DFT results

| compound | space group | case | theory | remark | result |
|---|---|---|---|---|---|
| TiW | Cmmm | neutral Ti monovacancy, 32-atom simulation cell | PBE | - | mean density of states in a window of roughly ±0.4 eV centred on E_F 1.203 states/eV per atom |
| Fe6NiPt | P4/mmm | neutral Fe monovacancy (next to 10 Fe and 4 Pt), relative to the pure elements, supercell of 32 atoms | rev-vdW-DF2 | doubtful: it includes the strain energy of another functional's geometry | E_f 1.82 eV |